Computed values

cubic perovskite SnTiO3, Pmmm prior to relaxation
functional: GGA-PBEsol
formation energy: -2.32 eV/atom

kesterite-type Cu2HgSnSe4
functional: vdW-DF2
remark: doubtful: it includes the strain energy of another functional's geometry
formation energy: -0.14 eV/atom

Ta2Al2O2BrCl7 (P1)
functional: DFT-LDA
remark: doubtful: it includes the strain energy of another functional's geometry
formation energy: -1.92 eV/atom

Ti5Ta (Amm2)
functional: rSCAN
remark: doubtful: it includes the strain energy of another functional's geometry
formation energy: 0.06 eV/atom

Ti3PtB4 (Pmmm)
functional: SG4
formation energy: -1.07 eV/atom

ScZr4TiPb4 (P4/m)
functional: r2SCAN+SOC
formation energy: -0.29 eV/atom

MnPb4S2Te3 (I4mm)
functional: PET-OMat-S (machine-learned potential)
formation energy: -0.34 eV/atom

Ti2SnPtS8 (P2/m)
functional: PET-MAD-S 1.6 (machine-learned potential)
remark: doubtful: it includes the strain energy of another functional's geometry
formation energy: -0.95 eV/atom

Hf2Ta3Al6 (Cmmm)
functional: optB88-vdW
remark: doubtful: it includes the strain energy of another functional's geometry
formation energy: -0.20 eV/atom

HfVPt2S8 (P2/m)
functional: r2SCAN+D3(BJ)
remark: doubtful: it includes the strain energy of another functional's geometry
formation energy: -0.90 eV/atom

Cu4Sn2Te5S (Cm)
functional: DFT-LDA
remark: doubtful: it includes the strain energy of another functional's geometry
formation energy: 0.03 eV/atom

Bi3SbSTe5 (R3m)
functional: PET-OMat-S+D3(BJ) (machine-learned potential)
formation energy: -0.22 eV/atom

CaTiIrAl (F-43m)
functional: RPA@r2SCAN
formation energy: -0.39 eV/atom

Si4CSn2Ge (P1)
functional: r2SCAN meta-GGA
formation energy: 0.38 eV/atom

Li2MgI4 (P-1)
functional: HSE06 hybrid DFT
formation energy: -1.31 eV/atom

SrCu2SiS4 (P-421m)
functional: r2SCAN meta-GGA
formation energy: -0.69 eV/atom

MnPt4Pd3 (I4/mmm)
functional: DFT-LDA
remark: doubtful: it includes the strain energy of another functional's geometry
formation energy: -0.12 eV/atom

CsMoSO6 (P312)
functional: HSE06 hybrid DFT
remark: doubtful: it includes the strain energy of another functional's geometry
formation energy: -1.47 eV/atom

La2W2C3 (C2/m)
functional: r2SCAN meta-GGA
formation energy: -0.30 eV/atom

rhombohedral aluminium carbide
functional: GGA-PBEsol
formation energy: -0.11 eV/atom
observed: formation enthalpy -51.55 kcal/mol (298 K)

HgZn2S2Se (R3m)
functional: HSE06 hybrid DFT
formation energy: -0.65 eV/atom

PbZn4S5 (I-4m2)
functional: PET-OMat-S (machine-learned potential)
formation energy: -0.68 eV/atom

La2Y2In2O (I4/mmm)
functional: r2SCAN meta-GGA
formation energy: -1.37 eV/atom

CaPd6Bi (Cmmm)
functional: vdW-DF3-opt1
remark: doubtful: it includes the strain energy of another functional's geometry
formation energy: -0.42 eV/atom